Within r²SCAN, SiGe3 (P3m1) is found to have a ρ of 4.631 g/cc, a mean nearest-neighbour distance of 2.421 Å, a lattice parameter along the a axis of 3.957 Å, a lattice constant c of 13.01 Å and a ⟨d⟩ from the Si site to its 4 NNs of 2.404 Å.
rhombohedral TiTaCr₂C₄ (R3̄m, No. 166) was studied in PBEsol, where its ρ equals 8.498 g/cc, its mean nearest-neighbour distance equals 2.079 Å, its lattice parameter along the a axis equals 2.994 Å, its lattice constant c equals 28.75 Å and its ⟨d⟩ from the Ti site to its 6 NNs equals 2.129 Å.
Cd3HgTe4 (Amm2) was studied in HSE06, where its ρ equals 6.156 g/cc and its mean nearest-neighbour distance equals 2.841 Å.
OsSe4 (C2/m) was studied in r²SCAN, where its ρ equals 7.630 g/cc, its mean nearest-neighbour distance equals 2.438 Å, its lattice parameter along the a axis equals 11.86 Å, its unit-cell edge length b equals 3.836 Å, its lattice constant c equals 4.954 Å and its angle between the a and c axes of the conventional cell equals 102.1 °.
Within r2SCAN+rVV10, hexagonal GaBN₂ (P6̄m2, No. 187) is found to have a ρ of 3.688 g/cc, a mean nearest-neighbour distance of 1.690 Å, a lattice parameter along the a axis of 2.904 Å, a lattice constant c of 20.07 Å and a ⟨d⟩ from the Ga site to its 3 NNs of 1.702 Å.
elpasolite Cs₂KGaF₆ was studied in r²SCAN, where its ρ equals 4.484 g/cc, its mean nearest-neighbour distance equals 2.235 Å and its ⟨d⟩ from the Ga site to its 6 NNs equals 1.913 Å.
orthorhombic C₃Te₂ (Cmce, No. 64) (P = 2 GPa) was studied in r2SCAN+D3(BJ), where its ρ equals 4.499 g/cc, its mean nearest-neighbour distance equals 1.533 Å, its shortest C nearest-neighbour distance equals 1.276 Å, its longest C–X distance (X = first-shell neighbor) equals 1.276 Å and its relative change in volume ΔV/V0 equals -16.89 %.
cubic CaCu₄Sb₁₂ (Im3̄, No. 204) was studied in PBEsol, where its ρ equals 7.049 g/cc, its mean nearest-neighbour distance equals 2.699 Å, its lattice parameter along the a axis equals 9.386 Å and its ⟨d⟩ from the Cu site to its 6 NNs equals 2.647 Å.
Within PBEsol, tetragonal VTaMoMn (P4₂/mmc, No. 131) is found to have a ρ of 11.28 g/cc, a mean nearest-neighbour distance of 2.636 Å, a lattice parameter along the a axis of 4.296 Å, a lattice constant c of 6.109 Å and a ⟨d⟩ from the Ta site to its 8 NNs of 2.636 Å.
trigonal ordered SnReSe₂.₅Te₁.₅ (P3m1, No. 156) was studied in rev-vdW-DF2, where its ρ equals 7.677 g/cc, its mean nearest-neighbour distance equals 2.732 Å, its lattice parameter along the a axis equals 3.633 Å, its lattice constant c equals 26.25 Å and its ⟨d⟩ from the Sn site to its 6 NNs equals 2.879 Å.
Within rVV10, triclinic C₁₆H₂₂Br₆F₂As₂Sn (P1̄, No. 2) is found to have a ρ of 2.506 g/cc, a mean nearest-neighbour distance of 1.396 Å, a lattice parameter along the a axis of 7.693 Å, a unit-cell edge length b of 8.963 Å, a lattice constant c of 10.66 Å and a ⟨d⟩ from the As site to its 2 NNs of 1.512 Å.
monoclinic ordered Cd₀.₂₅Zn₀.₅Hg₀.₂₅Se₀.₇₅Te₀.₂₅ (Cm, No. 8) (Cm-type order, 50% pairs of dissimilar atoms) was studied in HSE06, where its ρ equals 6.094 g/cc, its mean nearest-neighbour distance equals 2.555 Å, its lattice parameter along the a axis equals 14.74 Å, its unit-cell edge length b equals 8.542 Å, its lattice constant c equals 8.560 Å and its angle between the a and c axes of the conventional cell equals 125.2 °.